## aqueous reaction of H3PO4 with SiF3–NHSiH3 (a molecular model of silicon nitride) to cleave the Si–N linkage, 3 further explicit waters, etchant at 1 mol/L, associative path
PBE0-D3(BJ)/SMD//B3LYP-D4 results
remark: this method missed its lab check
Gibbs energy change ΔG for forming the prereaction complex from the separated reactants at 25 °C: 21.9 kJ mol⁻¹
activation free energy from the separated reactants to the first transition state (Si–O bond formation) at 25 °C: 31.4 kJ mol⁻¹
G(first intermediate, adduct) − G(separated reactants) at 25 °C: 10.4 kJ mol⁻¹
Gibbs free energy of the second transition state (H transfer) relative to the separated reactants at 25 °C: 16.0 kJ mol⁻¹
ΔG(IM2) relative to isolated reactants (adduct, T = 25 °C): -13.7 kJ mol⁻¹
G(TS3, Si-O forming) − G(separated reactants) at 25 °C: 11.2 kJ mol⁻¹

## Si-Si bond oxidation by H2O2 in water (silicon cluster model SiH(SiH3)2-SiH3), 3 further explicit waters, etchant at 1 mol/L, multistep oxidation
ωB97M-V/SMD//B3LYP-D4 results
remark: this method missed its lab check
Gibbs energy change ΔG for forming the prereaction complex from the separated reactants at 25 °C: 27.0 kJ mol⁻¹
G(intermediate) − G(separated reactants) with the bond still intact at 25 °C: 103.6 kJ mol⁻¹
ΔG(TS2) vs. separated reactants (Si–O formation, Si–Si and O–O scission, H transfer, 25 °C): 132.2 kJ mol⁻¹
ΔG_PC relative to isolated reactants (T = 25 °C): -451.0 kJ mol⁻¹

## the aqueous cleavage of the Zr-O bond of Zr(OH)3-OSi(OH)3 (a cluster model of a silicate of Zr) by acid hydrolysis with H3O⁺, 3 further explicit waters, etchant at 1 mol/L, hydrolysis
ωB97M-V/C-PCM//B3LYP-D4 results
remark: this method missed its lab check; includes the metal's uptake of water; the metal may hold too few waters; forms with a further bridge, which can be much lower, were left out
Gibbs energy change ΔG for forming the prereaction complex from the separated reactants at 25 °C: -82.3 kJ mol⁻¹
free energy change from the separate reactants to the Zr-O bond-breaking transition state at 25 °C: 3.3 kJ mol⁻¹
ΔG_PC relative to isolated reactants (T = 25 °C): -49.8 kJ mol⁻¹

## Si(CH3)3–OSiH3 + HCl (aqueous Si–O cleavage, low-k organosilicate cluster model), 3 further explicit waters, etchant at 1 mol/L, its parts already together, direct path with no adduct
PBE0-D3(BJ)/SMD//B3LYP-D4 results
remark: this method missed its lab check
Gibbs energy change ΔG for forming the prereaction complex from the separated reactants at 25 °C: 22.7 kJ mol⁻¹
G(TS) − G(separated reactants) for Si–Cl bond making, Si–O bond breaking and 2 H transfers at 25 °C: 95.3 kJ mol⁻¹
ΔG_PC relative to isolated reactants (T = 25 °C): 46.3 kJ mol⁻¹

## reaction of the OH⁻ anion with B(OH)2–OB(OH)2 (model compound for B2O3) that cleaves the B–O linkage in water, 3 further explicit waters, etchant at 1 mol/L, associative path
DLPNO-CCSD(T)/CBS//B3LYP-D4 plus ωB97M-V/SMD solvation results
remark: this method missed its lab check
Gibbs energy change ΔG for forming the prereaction complex from the separated reactants at 25 °C: -14.7 kJ mol⁻¹
ΔG‡(TS1) vs. separated reactants (B–O formation + H transfer, 25 °C): 26.4 kJ mol⁻¹
G(adduct intermediate) − G(separated reactants) at 25 °C: -26.3 kJ mol⁻¹
Gibbs energy at 25 °C of the second transition state, where the boron–oxygen bond breaks, referenced to infinitely separated reactants: 20.0 kJ mol⁻¹
ΔG_PC relative to isolated reactants (T = 25 °C): -23.7 kJ mol⁻¹

## the aqueous cleavage of the Si-Si bond of Si(SiH3)2(OH)-SiH3 (a cluster model of silicon) by water (helped by HF), 3 further explicit waters, etchant at 1 mol/L, associative path
ωB97M-V/C-PCM//B3LYP-D4 results
remark: this method missed its lab check
Gibbs energy change ΔG for forming the prereaction complex from the separated reactants at 25 °C: 23.7 kJ mol⁻¹
ΔG‡(TS1) vs. separated reactants (Si–O formation + H transfer, 25 °C): 119.1 kJ mol⁻¹
G(adduct intermediate) − G(separated reactants) at 25 °C: 110.9 kJ mol⁻¹
second transition-state free energy at 25 °C for silicon–silicon bond cleavage with 2 hydrogen transfers, referenced to infinitely separated reactants: 140.1 kJ mol⁻¹
ΔG_PC relative to isolated reactants (T = 25 °C): -58.4 kJ mol⁻¹

## aqueous reaction of H3PO4 with Si(NH2)F2–NH2 (a molecular model of silicon nitride) to cleave the Si–N linkage, 3 further explicit waters, etchant at 1 mol/L, associative path
LC-ωPBE-D3(BJ)/SMD//B3LYP-D4 results
remark: this method missed its lab check
Gibbs energy change ΔG for forming the prereaction complex from the separated reactants at 25 °C: 20.0 kJ mol⁻¹
ΔG‡(TS1) vs. separated reactants (Si–O formation + H transfer, 25 °C): 25.9 kJ mol⁻¹
G(first intermediate, adduct) − G(separated reactants) at 25 °C: 22.2 kJ mol⁻¹
ΔG(IM2) relative to isolated reactants (adduct, T = 25 °C): -34.3 kJ mol⁻¹
ΔG(INT3, adduct) vs. separated reactants at 25 °C: -37.8 kJ mol⁻¹
ΔG(separated reactants → H-transfer TS3) at 25 °C: -22.7 kJ mol⁻¹

## breaking of the Si-N bond in a cluster model of SiCN, Si(OH)3-NHCH3, on reaction with HF in the aqueous phase, 3 further explicit waters, etchant at 1 mol/L, associative path
ωB97M-V/SMD//B3LYP-D4 results
remark: this method missed its lab check
Gibbs energy change ΔG for forming the prereaction complex from the separated reactants at 25 °C: -7.4 kJ mol⁻¹
activation free energy from the separated reactants to the first transition state (Si–F bond formation) at 25 °C: 0.0 kJ mol⁻¹
G(adduct intermediate) − G(separated reactants) at 25 °C: -54.2 kJ mol⁻¹
Gibbs energy at 25 °C of the second transition state, where the silicon–nitrogen bond breaks, referenced to infinitely separated reactants: -33.1 kJ mol⁻¹
ΔG_PC relative to isolated reactants (T = 25 °C): -63.7 kJ mol⁻¹

## oxidation by aqueous H2O2 of the Si-Si bond at a (100)-like SiH(OH)-Si edge site of the H-terminated Si10 cage model of silicon, 3 further explicit waters, etchant at 1 mol/L, multistep oxidation
LC-ωPBE-D3(BJ)/SMD//B3LYP-D4 results
remark: this method missed its lab check
Gibbs energy change ΔG for forming the prereaction complex from the separated reactants at 25 °C: 23.6 kJ mol⁻¹
G(first intermediate, adduct) − G(separated reactants) at 25 °C: 76.6 kJ mol⁻¹
Gibbs free energy of the second transition state (H transfer) relative to the separated reactants at 25 °C: 83.9 kJ mol⁻¹
ΔG(IM2) relative to isolated reactants (adduct, T = 25 °C): 83.9 kJ mol⁻¹
Gibbs energy of the third transition state relative to the separated reactants (Si-O forms, Si-Si breaks, O-O breaks and 3 H transfers, 25 °C): 105.7 kJ/mol
ΔG_PC relative to isolated reactants (T = 25 °C): -475.8 kJ mol⁻¹

## reaction of aqueous HF with SiH(GeH3)F-H (a cluster model of SiGe) that breaks the Si-H bond, 3 further explicit waters, etchant at 1 mol/L, associative path
DLPNO-CCSD(T)/CBS//B3LYP-D4 plus ωB97M-V/SMD solvation results
remark: this method missed its lab check
Gibbs energy change ΔG for forming the prereaction complex from the separated reactants at 25 °C: 33.1 kJ mol⁻¹
activation free energy from the separated reactants to the first transition state (Si–F bond formation) at 25 °C: 43.4 kJ mol⁻¹
G(adduct intermediate) − G(separated reactants) at 25 °C: 37.1 kJ mol⁻¹
free energy of the second transition state (Si–H bond breaking and hydrogen transfer) with respect to the isolated reactants at 25 °C: 71.6 kJ mol⁻¹
ΔG_PC relative to isolated reactants (T = 25 °C): -65.4 kJ mol⁻¹

## Si-H scission by HF (aq., Si(SiH3)(OH)2-H cluster for Si), 3 further explicit waters, etchant at 1 mol/L, associative path
PBE0-D3(BJ)/SMD//B3LYP-D4 results
remark: this method missed its lab check
Gibbs energy change ΔG for forming the prereaction complex from the separated reactants at 25 °C: 12.0 kJ mol⁻¹
ΔG‡(TS1) vs. separated reactants (Si–F formation + H transfer, 25 °C): 51.8 kJ mol⁻¹
G(adduct intermediate) − G(separated reactants) at 25 °C: 42.6 kJ mol⁻¹
free energy of the second transition state (Si–H bond breaking and hydrogen transfer) with respect to the isolated reactants at 25 °C: 55.8 kJ mol⁻¹
ΔG_PC relative to isolated reactants (T = 25 °C): -83.6 kJ mol⁻¹

## the aqueous cleavage of the Si-N bond of Si(NH2)2F-NH2 (a cluster model of silicon nitride) by acid hydrolysis with H3O⁺, 3 further explicit waters, etchant at 1 mol/L, associative path
DLPNO-CCSD(T)/CBS//B3LYP-D4 plus ωB97M-V/SMD solvation results
remark: this method missed its lab check
Gibbs energy change ΔG for forming the prereaction complex from the separated reactants at 25 °C: -4.1 kJ mol⁻¹
activation free energy from the separated reactants to the first transition state (Si–O bond formation) at 25 °C: 7.3 kJ mol⁻¹
G(first intermediate, adduct) − G(separated reactants) at 25 °C: -24.2 kJ mol⁻¹
ΔG(IM2) relative to isolated reactants (adduct, T = 25 °C): -24.5 kJ mol⁻¹
ΔG(INT3, adduct) vs. separated reactants at 25 °C: -12.9 kJ mol⁻¹
relative Gibbs energy of intermediate 4 (adduct, 25 °C, separated reactants taken as zero): -84.1 kJ mol⁻¹